Calculated properties

Crystal & Symmetry & Case & Method & Metastable (−1/−2) double acceptor level above the valence band [eV] \\
\hline
monoclinic hafnium oxide & #14 & Sr$_{Hf}$ center & PBE0 & 1.47 \\